First-principles data

Crystal & Symmetry & System & Theory & Result \\
\hline
HfMoSi & Pnma & - & DFT (PBEsol) & length of lattice vector a 6.902 Å; cell length b 3.455 Å; unit-cell parameter c 8.136 Å; calculated density 10.36 g/cm3; average distance from each atom to its closest neighbor 2.566 Å \\
CSi$_{6}$Sn & R3m & biaxial ε$_{∥}$ = +1%, (0001) plane & DFT (PBE) & cell volume per atom 19.4 Å³ per atom \\
molybdenum dioxide (MoO$_{2}$) & Fm$\bar{3}$m & lattice fixed to that of RhO$_{2}$ & DFT (PBEsol) & magnetization M 0.67 μB/atom \\
hcp silver & - & hcp (A3) input geometry & DFT (PBEsol) & density of states within about 0.2 eV of the Fermi energy 0.289 states/eV per atom; mean carrier speed at the Fermi energy 12.91 10⁵ m/s; structural energy difference relative to the R$\bar{3}$m form 2.31 meV atom⁻¹ \\